- Pb<sub>4</sub>SnSTe<sub>4</sub> in Cm: PET-OMAD-S (machine-learned potential) (remark: without LO-TO splitting) highest zone-center phonon 183 cm-1
- Pt<sub>2</sub>AuCu in P6<sub>3</sub>/mmc: DFT-PBEsol (remark: without LO-TO splitting) highest zone-center phonon 246 cm-1
- BaCaNi<sub>4</sub>Ge<sub>2</sub> in P-6m2: DFT-PBEsol (remark: without LO-TO splitting) highest zone-center phonon 272 cm-1
- ZrPdSn in P6<sub>3</sub>/mmc: DFT-PBEsol (remark: without LO-TO splitting) highest zone-center phonon 225 cm-1
- Co<sub>4</sub>InS<sub>8</sub> in F-43m: DFT-PBEsol (remark: without LO-TO splitting) highest zone-center phonon 428 cm-1
- V<sub>2</sub>NiSi<sub>2</sub> in C2/m: DFT-PBEsol (remark: without LO-TO splitting) highest zone-center phonon 498 cm-1
- TaCo<sub>2</sub>Al<sub>5</sub> in I4/mmm: DFT-PBEsol (remark: without LO-TO splitting) highest zone-center phonon 394 cm-1
- PtIn<sub>4</sub> in P4/nbm: DFT-PBEsol (remark: without LO-TO splitting) highest zone-center phonon 150 cm-1
- CaAlF<sub>6</sub> in Fm-3m: SevenNet-0 (machine-learned potential) (remark: without LO-TO splitting) highest zone-center phonon 531 cm-1
- CoAl<sub>3</sub> in P4<sub>2</sub>/mnm: DFT-PBEsol (remark: without LO-TO splitting) highest zone-center phonon 433 cm-1
- BaRuPF in P4/nmm: PET-MAD-S 1.6 (machine-learned potential) (remark: without LO-TO splitting) highest zone-center phonon 361 cm-1
- GaB<sub>3</sub>N<sub>3</sub>P in P3m1: DFT-PBEsol (remark: without LO-TO splitting) highest zone-center phonon 1091 cm-1
- Zr<sub>2</sub>TiNbN<sub>4</sub> in P4mm: MACE-MPA-0 (machine-learned potential) (remark: without LO-TO splitting) highest zone-center phonon 553 cm-1
- YNi<sub>2</sub>Sb<sub>2</sub> in P4/nmm: DFT-PBEsol (remark: without LO-TO splitting) highest zone-center phonon 263 cm-1
- Cr<sub>8</sub>Co in I4/mmm: DFT-PBEsol (remark: without LO-TO splitting) highest zone-center phonon 336 cm-1
- InGaS<sub>2</sub> in P2<sub>1</sub>/m: PET-OMAD-S (machine-learned potential) (remark: without LO-TO splitting) highest zone-center phonon 412 cm-1